Computed values

According to TPSS, In2AlAsSb2 [F222] has a volume of 24.6 Å³ per atom.

According to r²SCAN, Ti2GeO6 [C2] has a calculated smallest direct gap of 4.344 eV.